Relaxed structures from a DFT study of Mo on Ga's site in Ga2O3 (C2/m)

They can include metastable forms and reference structures, such as a clean host or a free molecule. Learned potentials proposed many of the starting structures, and made any amorphous part.

A periodic cell (Ga67MoO102, charge +1, net moment 2 μB), relaxed in HSE06:
170
Lattice="-3.3507 -4.5598 -11.2842 -1.3888 -12.1593 5.641 -10.8679 6.0797 -5.6454" pbc="T T T"
Ga -13.521 1.517 -15.264
O -13.06 -4.56 -13.493
O -13.068 -1.517 -13.492
O -13.054 1.525 -13.491
Ga -10.171 -3.044 -12.948
Ga -10.171 -0.008 -12.947
O -9.184 -4.564 -12.661
O -9.181 -1.524 -12.657
Ga -13.403 -6.079 -12.339
Ga -13.395 -3.041 -12.337
Ga -13.391 0.004 -12.335
O -11.514 -6.083 -11.652
O -11.515 -3.037 -11.653
O -5.387 -4.564 -11.648
O -11.511 0.003 -11.65
O -13.569 -7.603 -10.926
O -7.437 -6.082 -10.938
O -13.566 -4.56 -10.931
O -7.437 -3.045 -10.927
O -13.564 -1.517 -10.929
Ga -11.687 -7.595 -10.254
Ga -11.684 -4.547 -10.254
Ga -11.683 -10.643 -10.243
Ga -5.551 -6.082 -10.244
Ga -5.55 -3.049 -10.237
Ga -11.681 -1.516 -10.24
Ga -11.687 1.517 -10.232
O -9.771 -7.593 -9.892
O -3.642 -6.083 -9.908
O -9.777 -4.543 -9.926
O -9.772 -1.515 -9.915
O -9.772 1.514 -9.917
Ga -8.791 -9.122 -9.69
Ga -8.789 -6.057 -9.67
Ga -8.78 -3.03 -9.633
Ga -8.785 -0.003 -9.614
O -12.015 -12.158 -9.081
O -12.014 -9.114 -9.085
O -5.907 -7.603 -9.078
O -12.03 -6.072 -9.099
O -5.898 -4.568 -9.08
O -12.028 -3.035 -9.084
O -5.894 -1.531 -9.079
O -12.026 0.001 -9.079
O -12.011 3.042 -9.079
O -8.361 -9.126 -7.864
O -8.338 -6.028 -7.885
O -8.319 -3.016 -7.858
O -8.326 -12.176 -7.848
O -8.317 0.011 -7.846
Ga -5.435 -13.681 -7.305
Ga -5.431 -10.644 -7.307
Ga -11.616 -9.145 -7.31
Ga -5.383 -7.596 -7.327
Ga -11.618 -6.035 -7.329
Ga -5.442 -4.56 -7.307
Ga -11.571 -3.023 -7.31
Ga -5.442 -1.523 -7.303
Ga -11.564 0.007 -7.306
Ga -11.56 3.043 -7.302
O -4.447 -12.161 -7.015
O -10.575 -10.633 -7.021
O -4.442 -9.126 -7.009
O -10.62 -7.584 -7.027
O -4.44 -6.069 -7.009
O -10.583 -4.552 -7.025
O -4.456 -3.043 -7.011
O -10.575 -1.512 -7.017
O -10.572 1.524 -7.016
O -10.569 4.562 -7.022
Ga -8.66 -13.707 -6.693
Ga -8.676 -10.717 -6.653
Mo -8.682 -7.628 -6.68
Ga -8.672 -4.506 -6.703
Ga -2.549 -3.04 -6.686
Ga -8.666 -1.5 -6.69
Ga -8.663 1.524 -6.681
O -6.776 -13.681 -6.005
O -6.783 -10.634 -6.012
O -12.913 -9.118 -5.999
O -6.762 -7.614 -6.026
O -12.911 -6.08 -6.006
O -6.788 -4.578 -6.005
O -6.781 -1.523 -6.004
O -6.776 1.521 -6
O -8.828 -12.174 -5.273
O -8.83 -9.177 -5.262
O -8.841 -6.08 -5.291
O -2.698 -4.557 -5.28
O -8.832 -3.04 -5.286
O -2.703 -1.522 -5.279
O -8.829 0.003 -5.28
O -8.825 3.044 -5.28
Ga -6.931 -12.181 -4.589
Ga -6.911 -9.156 -4.563
Ga -13.075 -7.599 -4.593
Ga -6.913 -6.05 -4.566
Ga -6.944 -3.027 -4.598
Ga -6.943 0.005 -4.592
Ga -6.937 3.039 -4.593
O -5.03 -15.204 -4.269
O -5.024 -12.163 -4.271
O -5.015 -9.126 -4.271
O -11.143 -7.604 -4.299
O -5.02 -6.083 -4.273
O -11.155 -4.558 -4.281
O -5.035 -3.045 -4.271
O -11.161 -1.516 -4.272
O -5.033 -0.002 -4.272
O -11.158 1.522 -4.268
Ga -4.041 -13.686 -3.979
Ga -4.027 -10.649 -3.978
Ga -10.188 -9.132 -3.956
Ga -4.027 -7.604 -3.981
Ga -10.188 -6.075 -3.961
Ga -4.035 -4.558 -3.984
Ga -10.173 -3.035 -3.981
Ga -4.048 -1.522 -3.987
Ga -10.17 0.001 -3.982
Ga -10.164 3.04 -3.984
O -7.274 -7.599 -3.461
O -7.275 -10.658 -3.431
O -7.291 -4.551 -3.436
O -7.287 -1.518 -3.439
O -7.283 1.522 -3.436
O -3.58 -13.683 -2.204
O -3.576 -10.647 -2.203
O -9.702 -9.116 -2.2
O -3.581 -7.604 -2.207
O -9.703 -6.079 -2.203
O -3.58 -4.563 -2.212
O -9.711 -3.041 -2.209
O -3.578 -1.525 -2.216
O -3.576 1.508 -2.212
Ga -6.824 -10.645 -1.651
Ga -6.827 -7.6 -1.669
Ga -6.826 -4.556 -1.661
Ga -6.825 -1.521 -1.668
O -5.839 -12.166 -1.372
O -5.838 -9.12 -1.387
O -5.839 -6.079 -1.383
O -11.963 -4.56 -1.379
O -5.836 -3.04 -1.366
Ga -3.921 -6.086 -1.058
Ga -3.917 -3.041 -1.065
Ga -3.92 -0.008 -1.058
Ga -3.934 -12.164 -1.044
Ga -3.925 -9.123 -1.048
Ga -10.052 -7.597 -1.038
Ga -10.056 -4.556 -1.045
O -2.039 -9.118 -0.362
O -8.162 -7.596 -0.366
O -2.037 -6.077 -0.362
O -8.162 -4.558 -0.359
O -2.036 -3.04 -0.362
O -4.084 -4.559 0.347
O -4.091 -10.641 0.359
O -4.09 -7.597 0.358
O -10.216 -6.079 0.362
Ga -2.206 -10.634 1.048
Ga -2.204 -7.597 1.047
Ga -2.194 -4.562 1.039
O -6.416 -9.123 1.368
O -6.417 -6.084 1.376
Ga -5.432 -10.644 1.657
Ga -5.426 -7.607 1.658
O -2.529 -12.159 2.203
O -2.544 -9.117 2.205
O -2.555 -6.072 2.207
Ga -2.084 -12.159 3.982
